Calculated properties

Calculations on tetragonal HfZrO4 in P-4m2 with DFT (r2SCAN) yield an elastic shear modulus of 63 GPa and an elastic modulus (E) of 171 GPa. With DFT (r2SCAN), we obtain for Au2TeS in Cm an elastic shear modulus of 10 GPa and an elastic modulus (E) of 26 GPa. Calculations on Sc4ZnAl3 in Im-3m with DFT (r2SCAN) yield an elastic shear modulus of 50 GPa and an elastic modulus (E) of 124 GPa. With r2SCAN+U, we obtain for tetragonal LiNi4O5 in I4/m an elastic shear modulus of 102 GPa and an elastic modulus (E) of 259 GPa. Calculations on orthorhombic LiBiSnTe3 in Imm2 with r2SCAN+rVV10 yield an elastic shear modulus of 23 GPa and an elastic modulus (E) of 58 GPa. Calculations on hexagonal Zr2SnN in P6_3/mmc with DFT (PBEsol) yield an elastic shear modulus of 80 GPa and an elastic modulus (E) of 204 GPa. With DFT (r2SCAN), we obtain for tetragonal S4N2 in P4_2nm an elastic shear modulus of 6 GPa and an elastic modulus (E) of 14 GPa. With DFT (r2SCAN), we obtain for cubic Mn12Ru17 in I-43m an elastic shear modulus of 75 GPa and an elastic modulus (E) of 199 GPa. With r2SCAN+rVV10, we obtain for orthorhombic InAsSe in Pnma an elastic shear modulus of 18 GPa and an elastic modulus (E) of 45 GPa. With DFT (r2SCAN), we obtain for tetragonal NaAcS2 in I4_1/amd an elastic shear modulus of 24 GPa and an elastic modulus (E) of 60 GPa. Calculations on rhombohedral Ba3MoO6 in R-3 with DFT (r2SCAN) yield an elastic shear modulus of 22 GPa and an elastic modulus (E) of 61 GPa. Calculations on Heusler Co2ZrSn in Fm-3m with DFT (r2SCAN) yield an elastic shear modulus of 87 GPa and an elastic modulus (E) of 222 GPa. Calculations on tetragonal Y4ZrN5 in I4/m with DFT (r2SCAN) yield an elastic shear modulus of 139 GPa and an elastic modulus (E) of 334 GPa. With DFT (r2SCAN), we obtain for cubic Mn2CoAl in F-43m an elastic shear modulus of 93 GPa and an elastic modulus (E) of 215 GPa. With DFT (r2SCAN), we obtain for orthorhombic Ti2NbCo3 in Imma an elastic shear modulus of 81 GPa and an elastic modulus (E) of 209 GPa. Calculations on orthorhombic SmMnAlO5 in Pbam with r2SCAN+U yield an elastic shear modulus of 103 GPa and an elastic modulus (E) of 262 GPa. With r2SCAN+U, we obtain for monoclinic ZnFe2(AsO4)2(OH)2 in P2_1/c an elastic shear modulus of 51 GPa and an elastic modulus (E) of 130 GPa. With r2SCAN+U, we obtain for monoclinic BaCr3(P2O7)2 in P2_1/c an elastic shear modulus of 39 GPa and an elastic modulus (E) of 96 GPa. Calculations on TaZn2Al in P4/mmm with DFT (r2SCAN) yield an elastic shear modulus of 95 GPa and an elastic modulus (E) of 234 GPa. With DFT (r2SCAN), we obtain for monoclinic Sc3Te2S2 in C2/m an elastic shear modulus of 37 GPa and an elastic modulus (E) of 92 GPa. With DFT (r2SCAN), we obtain for ilmenite-type LiAsO3 an elastic shear modulus of 53 GPa and an elastic modulus (E) of 137 GPa. Calculations on rhombohedral Mg2MnSnO6 in R3 with DFT (r2SCAN) yield an elastic shear modulus of 92 GPa and an elastic modulus (E) of 235 GPa. Calculations on rhombohedral Y2CS in R-3m with DFT (r2SCAN) yield an elastic shear modulus of 80 GPa and an elastic modulus (E) of 194 GPa. With DFT (r2SCAN), we obtain for tetragonal Th5Sc3 in P4/mmm an elastic shear modulus of 29 GPa and an elastic modulus (E) of 73 GPa. Calculations on tetragonal SrMnCl4 in I4_1/a with r2SCAN+U+rVV10 yield an elastic shear modulus of 10 GPa and an elastic modulus (E) of 28 GPa. With r2SCAN+rVV10, we obtain for tetragonal MgZnSi2P4 in I-4 an elastic shear modulus of 46 GPa and an elastic modulus (E) of 118 GPa. With DFT (r2SCAN), we obtain for tetragonal Zn2PbSiP4 in I-4 an elastic shear modulus of 45 GPa and an elastic modulus (E) of 114 GPa. Calculations on rhombohedral MgCdTe2 in R3m with r2SCAN+rVV10 yield an elastic shear modulus of 13 GPa and an elastic modulus (E) of 36 GPa. Calculations on BaAl2Sb2O7 in R32 with DFT (r2SCAN) yield an elastic shear modulus of 25 GPa and an elastic modulus (E) of 65 GPa. With r2SCAN+rVV10, we obtain for tetragonal CaLa2Sb2 in I4/mmm an elastic shear modulus of 29 GPa and an elastic modulus (E) of 73 GPa. With DFT (r2SCAN), we obtain for hexagonal InAl2N3 in P6_3mc an elastic shear modulus of 93 GPa and an elastic modulus (E) of 238 GPa. With r2SCAN+rVV10, we obtain for tetragonal LaNi2GeSb in P4/nmm an elastic shear modulus of 42 GPa and an elastic modulus (E) of 113 GPa.